At the optB88-vdW//rev-vdW-DF2 level, CHNH adsorbed on Al/Cu-terminated η2-CuAl (001) (b < c < a axis convention) (remark: the same calculation in rev-vdW-DF2 missed its lab check) shows a formation energy (gas-phase references: CH4, NH3, H2) of 0.75 eV. At the DD-PBE0 on HSE06 geometries level, Si-site Fe (FeSi) in zinc-blende Si0.5Ge0.5 (space group #216) (an ordered alloy, charge 0, spin 2, about C3v symmetry, nucleus: Ge with 4 Si at 2.39 to 2.40 Å, 6.06 Å from the atom with the most spin, mean of 6 alike) shows a ∫(ρ↑ − ρ↓) dV over the atom's Voronoi cell of 0.017 electrons. According to B3LYP-D4/C-PCM, Si–Ge bond cleavage in Si(OH)F2-GeH3 (a cluster model of SiGe) by HF in aqueous solution (3 further explicit waters, etchant at 1 mol/L, associative path) (remark: this method missed its lab check; ωB97M-V's barriers for Ge and SiGe are far above those from measured etch rates) has a Gibbs energy change at 25 °C on going from the structure at the foot of the ωB97M-V barrier to the one at its top of 92.5 kJ mol⁻¹. According to DD-PBE0 on HSE06 geometries, Ti-site Os (OsTi) in rutile O2Ti (space group #136) (charge +3, spin 1/2, about D2h symmetry, nucleus: O with 1 Os at 1.88 Å and 2 Ti at 2.07 to 2.09 Å, 1.88 Å from the atom with the most spin, mean of 4 alike) has a ¹⁷O isotropic hyperfine coupling constant of -2.07 MHz, a ¹⁷O anisotropic hfi parameter (A∥ − a)/2 of -14.2 MHz, an electric quadrupole interaction constant eQV_zz/h of O-17 of -2.21 MHz and a ∫(ρ↑ − ρ↓) dV over the atom's Voronoi cell of 0.079 electrons. According to DD-PBE0 on HSE06 geometries, vanadium (V, which isn't a vacancy) on Si's site in 3C-SiC (space group F-43m) (3C polytype, charge 0, spin 1/2, about D2d symmetry, nucleus: C with 4 Si at 1.89 Å, 3.61 Å from the atom with the most spin, mean of 8 alike) has an isotropic ¹³C hyperfine coupling constant of 0.18 MHz, a dipolar part of the ¹³C hyperfine interaction, (A∥ − A_iso)/2 of 0.47 MHz and a ∫(ρ↑ − ρ↓) dV over the atom's Voronoi cell of 0.000 electrons. According to r2SCAN ΔSCF on r2SCAN+rVV10 geometries, a surface In atom (bonded to 5 O, and to Br of the adsorbate; 1.6 Å below the adsorbate-free surface's top heavy atom) beside reacted HBr (split into Br (on In) and H (on O)) on hydroxylated cubic bixbyite In2O3(111) (3.4 bridging OH/nm²) (coverage 0.56 per nm²) (remark: its lab check passed, but had no case like this; other products may be lower) has an In 3d5/2 chemical shift referenced to the substrate's own In 3d5/2 line of 0.63 eV, an initial-state term of ΔE_B(In 3d5/2) relative to the substrate line of 0.62 eV and a final-state term of ΔE_B(In 3d5/2) relative to the substrate peak of 0.01 eV. At the RPBE level, an iron adatom on molybdenum (110) (unreacted with the surface) (remark: the same calculation in r2SCAN+rVV10 missed its lab check) shows a single-atom adsorption strength relative to the gas-phase atom (higher = more strongly bound) of 3.77 eV. According to r2SCAN+rVV10, a surface Hf atom (bonded to 6 O, and to S of the adsorbate; 1.1 Å below the adsorbate-free surface's top heavy atom) beside intact adsorbed MeSH on clean monoclinic HfO2(-111) slab (coverage 0.76 per nm²) (remark: at best metastable, as a reacted form is lower) has a shortest Hf–O bond of 2.08 Å, a length of the longest hafnium–oxygen bond of 2.28 Å and a bond length between surface Hf and adsorbate S of 2.76 Å. At the CCSD(T)//ωB97X-D3(BJ) level, the gas-phase formation of WH2F4 and HF from WHF5 and H2 by protonolysis (remark: the same calculation in ωB97M-V missed its lab check on activation energies; its basis overbinds saddles with such heavy atoms, so the barrier is probably too low) shows an enthalpy of activation at 298 K (singlet pathway, from separated reactants) of 105.5 kJ mol⁻¹. At the hybrid DFT (HSE06) level, Cd-site Re (ReCd) in hexagonal CdSe (with the pure elements as reservoirs) (remark: a hybrid suits this metal reservoir poorly; not checked against measurements) shows a formation energy (E_F = E_g/2) of 3.68 eV, a favoured charge state with the Fermi energy at the middle of the band gap of 1 e, a formation energy at the VBM for charge state +3 of 2.03 eV, a formation energy at the VBM for charge state +2 of 2.22 eV, a formation energy at the VBM for charge state +1 of 2.89 eV and a formation energy at the VBM for charge state 0 of 4.14 eV. According to optB88-vdW//rev-vdW-DF2, the decomposition of surface-bound SiH(CH3)3 to surface-bound Si(CH3)3 and H on Ir(111) with 7.8 coadsorbed CH3 per nm² (1.03 nm² cell) (remark: the same calculation in rev-vdW-DF2 missed its lab check on clean surfaces' barriers; the barrier may be too high, as the path starts above the reactants' lowest state; the layer rearranges into a higher form than its reference, and a lower one may exist) has a reaction barrier measured from the adsorbed reactant of 1.65 eV and an E_a,app (from the gas-phase reactant) of 1.22 eV. At the LAK on r2SCAN geometries level, an O atom (bonded to 4 Zn at 1.99 to 2.03 Å) in amorphous In-Ga-Zn oxide (In:Ga:Zn = 2:1:3) (defect-free, quenched sample 6) (remark: such values missed their lab check; a learned potential made the glass) shows a ¹⁷O quadrupole coupling constant (C_Q) of -2.83 MHz. According to HSE06 ΔSCF on r2SCAN+rVV10 geometries, an N atom (in C8H24N4Ta; bonded to 2 C and Ta; accepting an H bond from O; one of 4 alike) of the adsorbed product of the step O-H* + Ta(NMe2)5 → O-Ta(NMe2)4* + HNMe2 on hydroxyl-covered (0001) face of alpha-Al2O3 bearing 15.3 bridged OH groups per square nanometre (coverage 0.73 per nm²) (remark: not checked against measurements; the product may have lower forms) has a N 1s binding energy shift with respect to N bonded to 2 C and Ta in gaseous pentakis(dimethylamido)tantalum, average of 5 such atoms of -1.15 eV. At the hybrid DFT (HSE06) level, Re on Ga's site in zinc-blende GaP (space group F-43m) (in its lowest form at each charge) (remark: not checked against measurements) shows a charge-state +1 relaxation volume, Fermi level pinned to the valence band edge of 0.6 Å^3, a relaxation volume for q = +1, E_F at the CBM of -2.6 Å^3, a change in formation energy per unit tensile biaxial strain in the (001) plane for charge state +1 with the Fermi level at the valence band maximum of -4 meV/% and a formation energy strain slope, uniaxial tension ∥ [110], q = +1, E_F − E_VBM = 0 of -2 meV/%. At the r2SCAN on HSE06 geometries level, Al-site Fe (FeAl) in w-AlN (charge 0, spin 5/2, about C3v symmetry, nucleus: Fe with 4 N at 1.95 to 1.97 Å, part of the defect and with the most spin) (remark: transition-metal guests' couplings missed their lab check; the orbital term is left out, and may be large) shows an isotropic ⁵⁷Fe hyperfine coupling constant A_iso of -10.8 MHz and an iron-57 axial hyperfine constant (A∥ − A_iso)/2 of 0.05 MHz. At the ωB97M-V//r2SCAN+rVV10 level, the ligand transfer F* + Al(CH3)2(OCH3) → OCH3* + AlF(CH3)2, which hands OCH3 to a top La atom (originally bonded to 9 F) on LaF3(0001) surface (1.33 nm² cell) (remark: r2SCAN+rVV10 missed its lab check on barriers; a higher saddle may lie on the way; a lower path may exist; other bonds change too) shows an activation energy from the adsorbed state of 1.31 eV, an apparent activation barrier relative to the separated reactants of -0.97 eV, a transition-state energy relative to the adsorbed products of 1.09 eV and an overall barrier height with desorption, max(E_j − E_i) for state j after state i of 2.21 eV. According to DD-PBE0, interstitial H in amorphous In-Ga-Zn oxide (In:Ga:Zn = 1:1:2) (162-atom sample no. 1) (remark: a learned potential made the glass; not checked against measurements) has a +1/-1 charge-state transition level measured downward from the CBM (each charge at its preferred site, non-hydride configurations excluded at -1) of -0.48 eV and a defect level +1/-1 below E_C (positive = below the CBM), with each charge state at its minimum-energy site of -0.15 eV. According to harmonic transition-state theory on RPBE//rev-vdW-DF2, CH3CH2OH* → CH2CH2OH* + H* on Rh(111) precovered with 1.3 hfac nm⁻² (1.57 nm² cell, hfac: hexafluoroacetylacetonate) has a base-10 logarithm of the forward reaction rate constant in s⁻¹ at 200 °C of 4.2, a base-10 logarithm of the forward reaction rate constant in s⁻¹ at 300 °C of 5.6, a base-10 logarithm of the forward reaction rate constant in s⁻¹ at 400 °C of 6.6 and a base-10 logarithm of the per-site reverse rate constant in s⁻¹ at 300 °C and unit coverages of 7.8. At the ωB97X-D3(BJ) level, the reactant complex for gas-phase oxidative addition of HI to Mo(C6H6)(CO)2 to give MoH(C6H6)I(CO)2 (singlet) shows an I-H bond length (bond that breaks during the reaction) of 1.62 Å, a Mayer bond order of the reaction's scissile I–H bond of 0.94, a r_Mo–I (bond formed during the reaction) of 2.74 Å, a MBO of the Mo–I bond that forms in the reaction of 0.59, a r_Mo–H (bond formed during the reaction) of 3.55 Å and a MBO of the Mo–H bond that forms in the reaction of 0.00. According to unimolecular rate theory on CCSD(T)//PBE0-D3(BJ), gaseous CuO (10 Pa in 100 Pa of N2) (remark: the same calculation in ωB97M-V missed its lab check on main-group rates; a large T1 diagnostic; the program warned about an electronic state) has a decadic logarithm of the maximum total rate coefficient for single-step unimolecular decomposition in s⁻¹ at 100 °C of -31.0, a decadic logarithm of the maximum total rate coefficient for single-step unimolecular decomposition in s⁻¹ at 200 °C of -23.0, a decadic logarithm of the maximum total rate coefficient for single-step unimolecular decomposition in s⁻¹ at 300 °C of -17.8 and a decadic logarithm of the maximum total rate coefficient for single-step unimolecular decomposition in s⁻¹ at 400 °C of -14.2. According to RPBE//r2SCAN+rVV10, the ligand transfer F* + TiCl4 → Cl* + TiFCl3, which hands Cl to a top Sc atom (originally bonded to 5 F) on 5-coordinated surface site of ScF3 (100) (1.62 nm² cell) (remark: r2SCAN+rVV10 missed its lab check on barriers; a higher saddle may lie on the way; a lower path may exist) has an activation energy from the adsorbed state of 0.35 eV, an apparent activation barrier relative to the separated reactants of 0.40 eV and a transition-state energy relative to the adsorbed products of 0.11 eV. According to binary-encounter-Bethe (BEB) theory on G0W0 levels//ωB97X-D3(BJ), gaseous AlCl2(AsH3) (name: (arsine)dichloroaluminium) (remark: not checked against measurements) has a 8 eV total electron ionisation (EI) cross-section of 0.0559 Å², a 10 eV total electron ionisation (EI) cross-section of 0.456 Å², a 12 eV total electron ionisation (EI) cross-section of 1.08 Å², a 15 eV total electron ionisation (EI) cross-section of 3.38 Å², a 20 eV total electron ionisation (EI) cross-section of 7.47 Å² and a 30 eV total electron ionisation (EI) cross-section of 12.4 Å². According to PBE0-D3(BJ)/SMD//B3LYP-D4 with no outer waters and a literature proton hydration energy, the acid dissociation [Cd(C5H7O2)(H2O)5]⁺ ⇌ [Cd(C5H7O2)(OH)(H2O)2] + 2 H2O + H⁺ in water (ligand, in any protonation state: acetylacetonate) (remark: the same calculation in ωB97M-V/SMD missed its lab check; the method's mean absolute error on like measurements is 4.1 log units) has a negative base-10 logarithm of the acid dissociation constant at 25 °C of 8.2. According to PBEsol ΔSCF on r2SCAN+rVV10 geometries, a Si atom (in ClH2Si; bonded to 2 H and Cl, and to 2 O of the surface) of the adsorbed product of the step O-H* + SiH2Cl2 → O-SiH2Cl* + HCl on hydroxyl-covered monoclinic ZrO2(-111) with a bridging OH density of 4.5 × 10¹⁴ cm⁻² (coverage 0.75 per nm²) (remark: its lab check passed, but had no case like this; the product may have lower forms) has an E_B(Si 2p3/2) (adsorbate-free surface E_vac = 0, calibrated to one experimental line) of 106.03 eV.